Computed values

At the r²SCAN level, the (20-1) surface of Sr2MgReO6 [C2/m] (ending in half a plane of Mg over SrO2) shows a moment within spheres of topmost atoms (Re) of 0.37 μB. According to r²SCAN, the CoLa2BaS5(102) surface [I4/mcm] (outermost layer La, subsurface S) has an outer atoms move out from slab middle (La) of -0.31 Å.